With DD-RSH-CAM, we obtain for interstitial Na in Ge4SeS3 (P-1) (an ordered alloy) a shortest Na–S bond length, q = +1 of 2.50 angstrom.